Task: estimate the r²SCAN with spin–orbit coupling result for Sr3Ga2O6 (I4/mmm).
Answer: spin splitting ΔE_VB 0.00 meV, k-linear spin-splitting coefficient of the valence band 0.00 eV Å, conduction-band spin splitting 0.00 meV and linear spin-splitting coefficient of the conduction band 0.00 eV Å

Q: What does r2SCAN meta-GGA give for BaIn2Sn2 (I4/mmm)?
A: The 400–700 nm absorption cross section per volume of a sphere in water in the small-particle limit is 12 μm²/μm³ and the 700–1350 nm absorption cross section per volume of a sphere in water in the small-particle limit is 5.1 μm²/μm³.

Task: estimate the r2SCAN meta-GGA result for Ca4Rh3C5 (C2/m).
Answer: DOS at E_F 0.29 per eV per atom

Q: What does r²SCAN+rVV10 give for Tm3Sb (P42/n)?
A: The elastic stiffness constant C16 is -0.8 GPa.

Q: What does r2SCAN meta-GGA give for TaPd2Pt8 (C2/m)?
A: The DOS at E_F is 1.02 per eV per atom.

Q: What does r2SCAN meta-GGA give for Au6Ga2Al (P-62m)?
A: The Au 5d projected DOS at the Fermi level (states/eV per Au atom) is 0.087, the Ga 4s projected DOS at the Fermi level (states/eV per Ga atom) is 0.13, the Ga 4p projected DOS at the Fermi level (states/eV per Ga atom) is 0.32 and the Al 3p projected DOS at the Fermi level (states/eV per Al atom) is 0.22.

Task: estimate the r2SCAN meta-GGA result for CsHg2F8 (Immm).
Answer: minimum Hg–F interatomic distance 1.96 angstrom and minimum Cs–F interatomic distance 3.03 angstrom

Task: estimate the r2SCAN meta-GGA result for Nb2V4Mo3 (C2/m) (remark: metallic, and in good metals electrons carry most of the heat).
Answer: bulk-to-shear modulus ratio 4.03, longitudinal acoustic velocity 5.62 km/s, transverse sound velocity 2.42 km/s, v_m 2.74 km/s, Debye temp. 330 K and κ_ph,min 0.95 W m-1 K-1